Calculated properties

[r2SCAN meta-GGA] face-centered cubic lanthanum, (001) face, 20.6 Å slab: mean distance to the closest neighbouring atom = 3.647 Å, extent of the slab's atomic coordinates along the surface normal = 18.07 Å, smallest interatomic separation = 3.602 Å
[DFT-LDA] SiO₂ (silica), film with its surfaces parallel to the (001) planes, roughly 9 Å in thickness, outermost O sites occupied by Se: mean distance to the closest neighbouring atom = 1.674 Å, geometric thickness (center to center of the outermost atoms) = 9.195 Å, nearest-neighbour distance from a substitution site to the rest of the slab = 2.074 Å
[DFT (PBEsol)] KNaF₂ in R3̄m, (112̄0) face, 3.5 Å slab: mean distance to the closest neighbouring atom = 2.242 Å, extent of the slab's atomic coordinates along the surface normal = 2.041 Å, smallest interatomic separation = 2.165 Å
[DFT (PBEsol)] IrPtSi₂ in P2₁/m, (001) face, 6.0 Å slab: mean distance to the closest neighbouring atom = 2.381 Å, extent of the slab's atomic coordinates along the surface normal = 4.641 Å, smallest interatomic separation = 2.380 Å
[DFT (PBEsol)] Hg₂Zn₃S₄Se in R3m, (112̄0) face, 4.0 Å slab: mean distance to the closest neighbouring atom = 2.296 Å, extent of the slab's atomic coordinates along the surface normal = 2.600 Å, smallest interatomic separation = 2.234 Å
[DFT (PBEsol)] CaCo₂As₂, film with its surfaces parallel to the (101) planes, thickness ≈ 11 Å, indices referred to the ordered cell, Ge substituted for the outermost As: mean distance to the closest neighbouring atom = 2.361 Å, geometric thickness (center to center of the outermost atoms) = 10.31 Å, nearest-neighbour distance from a substitution site to the rest of the slab = 2.164 Å
[DFT-LDA] rhombohedral Bi in R-3m, (0001) surface, 15.3 Å film: mean distance to the closest neighbouring atom = 3.051 Å, extent of the slab's atomic coordinates along the surface normal = 13.21 Å, smallest interatomic separation = 3.050 Å
[PBE+D3(BJ)] Zn₂NCl in R3m, two-dimensional crystal, N = 2 layers: mean distance to the closest neighbouring atom = 2.052 Å, geometric thickness (center to center of the outermost atoms) = 9.983 Å, mean layer spacing = 6.491 Å
[DFT (PBE)] Mn₂AlSb, film with its surfaces parallel to the (100) planes, thickness ≈ 10 Å, indices referred to the ordered cell, Pb substituted for the outermost Sb: mean distance to the closest neighbouring atom = 2.583 Å, geometric thickness (center to center of the outermost atoms) = 9.394 Å, nearest-neighbour distance from a substitution site to the rest of the slab = 2.758 Å
[DFT (PBEsol)] FeB-type YNi, (010) face, 4.1 Å slab: mean distance to the closest neighbouring atom = 2.459 Å, extent of the slab's atomic coordinates along the surface normal = 2.085 Å, smallest interatomic separation = 2.293 Å
[DFT (PBEsol)] WTiO4 in I-4m2, (100) surface, 5.8 Å film: mean distance to the closest neighbouring atom = 1.860 Å, extent of the slab's atomic coordinates along the surface normal = 5.851 Å, smallest interatomic separation = 1.734 Å
[DFT (PBEsol)] In₂O₃ (indium oxide) in C2/m, (001) face, 13.2 Å slab: mean distance to the closest neighbouring atom = 2.128 Å, extent of the slab's atomic coordinates along the surface normal = 11.06 Å, smallest interatomic separation = 2.066 Å